Computed values

compound  system  functional  remark  ionization energy averaged over both surfaces [eV]  electron affinity χ (two-surface average) [eV]  computed band gap (counting any surface states) [eV]
slab model of the monoclinic Hf₀.₅Zr₀.₅O₂ (111) surface (P21/c, free-standing, 3 cation layers)  layer-by-layer Hf/Zr alternation, 4 O per surface exchanged for F (2 F per O) in a 49 Å² cell  one-shot HSE06 on r²SCAN+rVV10 orbitals and geometries  not checked against measurements; the k-mesh can miss a band edge  10.84  4.85  5.99
a free-standing (001) film of 6 cation layers cut from monoclinic (P21/c) HfO2  at -1.5% biaxial strain, bare  r²SCAN+rVV10  not checked against measurements; the k-mesh can miss a band edge  7.56  3.31  4.25
vacuum-separated ZrO₂ (112) slab containing 8 cation planes and constructed from the tetragonal structure (space group P42/nmc)  indices w.r.t. 3.6×3.6×5.2 Å cell, O swapped for 2 F on both sides, 1× per side per 37 Å²  HSE06 on r²SCAN+rVV10 geometries  not checked against measurements; it may have no barrier to the lower form; only metastable; the k-mesh can miss a band edge  9.23  3.67  5.56